Computed values

[r²SCAN+rVV10//rev-vdW-DF2] reaction Co(tmeda)Cl2* → Co(CH3N(CH2)CH2CH2N(CH3)CH3)Cl2* + H* on Co/Si-terminated CoSi(100) precovered with 10.2 H per nm², 1.56 nm² cell, tmeda: tetramethylethylenediamine (remark: the same calculation in rev-vdW-DF2 missed its lab check on clean surfaces' barriers; the clean surface was searched harder than the layer; the slab's lower magnetic state isn't used; it binds differently on the clean surface): ΔEa,app (covered − clean), with gas-phase reference states = 2.88 eV
[HSE06 ΔSCF on r²SCAN geometries] amorphous In-Zn-O with In:Zn = 2:1, Zn atom (neighbours O at 1.84, 1.88 and 1.92 Å; nearest metal Zn at 2.71 Å; 2.68 Å from the defect) at an O vacancy (charge +2; the missing O was bonded to 1 In and 3 Zn; nearest metals Zn at 1.8 Å, Zn at 2.0 Å, In at 2.7 Å, Zn at 2.7 Å and In at 3.3 Å) (remark: not checked against measurements; a learned potential made the glass; without the cell's charged background, about 0.2 eV higher per unit of positive charge): core-electron binding energy shift ΔCEBE of Zn 2p from the Zn mean in the defect-free film = 0.48 eV